1. α-cristobalite SiO$_2$(101) terminated by 4.9 non-geminal single silanol groups per nm², reaction O-HfI3* + H2O + H2O → O-HfI2(OH)* + HI + H2O (co-reactant's ligand exchange; following O-H* + HfI4 → O-HfI3* + HI; the grafted Hf is bonded to one O and one OH of the surface), 1.63 nm² supercell: r2SCAN+rVV10 (remark: the saddle covers only part of the step; the saddle may be that of another motion) zero-point vibrational energy (ZPVE) correction to the barrier height, measured from the adsorbed state -0.11 eV, change in the transition-state energy on including ZPE, versus separated reactants 0.13 eV
2. Ru(0001) surface, no adsorbates or surface termination groups, reaction SiH3* → SiH2* + H* (further dissociation; following SiH4 → SiH3* + H*; the grafted Si is bonded to three Ru of the surface), 1.01 nm² supercell: r2SCAN+rVV10 (remark: other bonds change too) zero-point-energy correction to the energy barrier from the initial state of the path -0.04 eV
3. non-crystalline HfO$_2$ with 6.7 surface OH per nm², reaction O-H* + AlMe2(OiPr) → O-AlMe(OiPr)* + CH4 (first ligand exchange), 1.19 nm² supercell: r2SCAN+rVV10 (remark: one patch of a glass that a learned potential made) zero-point vibrational energy (ZPVE) correction to the barrier height, measured from the adsorbed state -0.04 eV, change in the transition-state energy on including ZPE, versus separated reactants 0.00 eV, ZPE correction to the adsorption energy of the unreacted adsorbed state 0.04 eV, ZPE contribution to the overall reaction energy, with reactants and products both at infinite separation 0.05 eV
4. otherwise H-passivated C(111) diamond surface, reaction C2H4(g) → C2H4* (addition to dangling bonds; one C atom bonds to the bare site) at a bare C atom, H* on an C next to the site, 0.88 nm² cell: r2SCAN+rVV10 zero-point vibrational energy (ZPVE) correction to the barrier height, measured from the adsorbed state -0.01 eV, change in the transition-state energy on including ZPE, versus separated reactants 0.02 eV, ZPE correction to the adsorption energy of the unreacted adsorbed state 0.03 eV, ΔE$_{ZPE}$ of the product state, referenced to the separated reactants 0.08 eV
5. Si0.5Ge0.5(100)-(2×1), with one Cl on each dimer atom, etch step (*Si)2GeCl2 + HCl(g) → (*Si)GeCl3 + *SiH (HCl breaking the Ge-Si back bond; once the site has reacted with 1 Cl2), at a site where one Ge atom starts bonded to Cl at 2.14, Cl at 2.24, Si at 2.37, Si at 2.46 Å, 1.22 nm² cell: r2SCAN+rVV10 (remark: includes the strain of a crowded layer; one random arrangement of the alloy) ΔZPE of activation from the adsorbed state -0.03 eV, difference in zero-point vibrational energy between the transition state and the separated reactants 0.00 eV, ZPE correction to the adsorption energy before reaction 0.03 eV, zero-point contribution to the reaction energy, referenced to the separated reactants and taken to the product 0.07 eV
6. Si(111) with one H bonded to every outermost Si atom, etch step (*Si)SiHF2 + HF(g) → *SiH + SiHF3(g) (HF breaking the last Si-Si back bond), 1.15 nm² supercell: r2SCAN+rVV10 ΔZPE of activation from the adsorbed state -0.11 eV, difference in zero-point vibrational energy between the transition state and the separated reactants -0.05 eV, ZPE correction to the adsorption energy before reaction 0.06 eV, ZPE(separated products) − ZPE(separated reactants) 0.02 eV
7. β-Si3N4(0001) with 6.0 NH2 and 6.0 NH per nm², reaction N-Hf(C5H5)(NMe2)2* + NH3 + NH3 → N-Hf(C5H5)(NH2)(NMe2)* + HNMe2 + NH3 (co-reactant's ligand exchange; following N-H* + HfCp(NMe2)3 → N-Hf(C5H5)(NMe2)2* + HNMe2; the grafted Hf is bonded to one NH of the surface), 1.50 nm² cell: r2SCAN+rVV10 zero-point vibrational energy (ZPVE) correction to the barrier height, measured from the adsorbed state -0.08 eV, change in the transition-state energy on including ZPE, versus separated reactants 0.07 eV, zero-point correction to the co-adsorption energy of both molecules before reaction 0.15 eV, ZPE contribution to the overall reaction energy, with reactants and products both at infinite separation 0.02 eV
8. H/Ge(001)-(2×1), H-covered everywhere but the reaction site, reaction PH3(g) → PH2* + H* (dissociative adsorption; PH2 goes to the Ge atom and H to the Sn atom) at the two atoms of one dimer (bare Ge and bare Sn), 2.56 nm² supercell: r2SCAN+rVV10 zero-point vibrational energy (ZPVE) correction to the barrier height, measured from the adsorbed state -0.12 eV, change in the transition-state energy on including ZPE, versus separated reactants -0.03 eV, ZPE correction to the adsorption energy of the unreacted adsorbed state 0.09 eV, ΔE$_{ZPE}$ of the product state, referenced to the separated reactants 0.01 eV
9. W(110) + 0.9 F nm⁻² (terrace), etch step *WF2 + *F → WF3(g) (the W is an adatom, and takes F from the terrace), 1.13 nm² supercell: r2SCAN+rVV10 zero-point correction to the activation barrier 0.00 eV
10. clean (10-10)-oriented InN surface, reaction SiH4(g) → SiH3* + H* (dissociative adsorption; SiH3 goes to the N atom and H to the In atom) at two bonded surface atoms (bare In and bare N), 1.61 nm² supercell: r2SCAN+rVV10 zero-point vibrational energy (ZPVE) correction to the barrier height, measured from the adsorbed state 0.00 eV, change in the transition-state energy on including ZPE, versus separated reactants 0.04 eV, ZPE correction to the adsorption energy of the unreacted adsorbed state 0.04 eV, ΔE$_{ZPE}$ of the product state, referenced to the separated reactants 0.03 eV
11. Ge(111), with one H on each top Ge atom, etch step (*Ge)SiI3 + HF(g) + H2O(g) → *GeH + H2O(g) + SiI3F(g) (HF breaking the last Si-Ge back bond, with H2O as the proton's relay), 1.25 nm² cell: r2SCAN+rVV10 (remark: the saddle covers only part of the step) ZPE correction to E$_a$ (adsorbed state → TS) -0.02 eV, transition-state ZPVE relative to that of the separated reactants 0.13 eV
12. fluorinated α-Al2O3(0001), with 15.3 F per nm², ligand transfer F* + SiCl4 → Cl* + SiFCl3, which hands Cl to a top Al atom (originally bonded to 3 O and 3 F; already with 1 Cl in place of as many F), 1.37 nm² cell: r2SCAN+rVV10 ΔZPE of activation from the adsorbed state -0.02 eV, difference in zero-point vibrational energy between the transition state and the separated reactants -0.01 eV, ZPE correction to the adsorption energy before reaction 0.01 eV
13. otherwise clean InP(001)-2×4 with mixed dimers, reaction C2H5* → H* + C2H4(g) (β-hydride elimination; the group's β H atom goes to a surface P atom that is bonded to its site) at the two atoms of one dimer (In-C2H5 and bare P), 2.77 nm² cell: r2SCAN+rVV10 zero-point correction to the activation barrier -0.18 eV, ZPE correction to the reaction energy, with separated products as the final state -0.14 eV
14. TiO$_2$ (rutile, P4₂/mnm, clean (110) surface), ligand transfer O* + Hacac → O-H* + acac*, which hands acac to a top Ti atom (originally bonded to 5 O), 1.15 nm² supercell: r2SCAN+rVV10 (remark: sensitive to the slab's thickness) ΔZPE of activation from the adsorbed state -0.06 eV, difference in zero-point vibrational energy between the transition state and the separated reactants -0.05 eV, ZPE correction to the adsorption energy before reaction 0.01 eV, zero-point contribution to the reaction energy, referenced to the separated reactants and taken to the product -0.01 eV
15. fluorinated monoclinic ZrO2(-111), with 18.0 F per nm², etch step *ZrF5 + *O + HF(g) + H2O(g) → *ZrF5-F + *O-H + H2O(g) (HF splitting its H-F bond over ZrF5 and O, with H2O as the proton's relay), 1.33 nm² cell: r2SCAN+rVV10 (remark: other bonds change too; the saddle covers only a later part of the step; the saddle may be that of another motion; the surface is metastable, as it has a lower form) zero-point energy (ZPE) contribution to the barrier height, relative to the path's starting point -0.05 eV, difference in zero-point vibrational energy between the transition state and the separated reactants 0.19 eV
16. Co(0001) surface, no adsorbates or surface termination groups, reaction MoCl3* → MoCl2* + Cl* (further dissociation; following MoCl5 → MoCl4* + Cl* and then MoCl4* → MoCl3* + Cl*; the grafted Mo is bonded to five Co of the surface), 0.84 nm² supercell: r2SCAN+rVV10 (remark: the reference surface isn't in its lowest form) zero-point-energy correction to the energy barrier from the initial state of the path -0.01 eV